SrGeF6 (Fm-3m) by DFT-HSE06 => calculated E_g (direct) 8.678 eV, polycrystalline shear modulus in the Voigt-Reuss-Hill approximation 20.80 GPa, modulus of elasticity (Hill average) 55.16 GPa, C11 135.9 GPa, C12 11.18 GPa, C44 7.79 GPa
ScSb₃Se₄Te₂, ultrathin sheet, +1% uniaxial strain in its plane, at right angles to a shortest lattice vector by LAK => calculated E_g (direct) 1.455 eV
hexagonal Cs₆AgAuSe₂ (P-6m2) by DD-r2SCANH => calculated E_g (direct) 3.079 eV
rhombohedral Na₂CrO₄ (R-3), -1% biaxial strain in the (0001) plane by DFT (LDA) => calculated E_g (direct) 2.896 eV
HP3-SiS₂, +3.6% shear strain between [110] and [001] by DD-r2SCANH => calculated E_g (direct) 5.050 eV
monoclinic In₅GaP₄Sb₂ (Cm), +1.6% biaxial strain in the (001) plane by DFT-HSE06 => calculated E_g (direct) 0.443 eV
tetragonal Cs₂GeCl₃Br (I4mm) by GW (G₀W₀@HSE06) => calculated E_g (direct) 3.147 eV
Tl4C2Te5Se (C2) by r2SCANh => calculated E_g (direct) 1.413 eV
chalcopyrite CdGeAs₂, at 2 GPa by GW (G₀W₀@HSE06) => calculated E_g (direct) 0.833 eV [lab value: CdGeAs2 (I-42d) at ambient pressure: band gap = 0.53 eV (0 K)]
Cd3AsCl3 (Pm) by DFT-r2SCAN => calculated E_g (direct) 1.214 eV
monoclinic Sr₅N₂Se₂ (C2/m), at 2 GPa by DFT-HSE06 => calculated E_g (direct) 1.814 eV, harmonic average of the effective mass of holes over crystal directions 1.365 mₑ
TlSbTe2 (R-3m), at 1.5 GPa by SCAN0 => calculated E_g (direct) 0.742 eV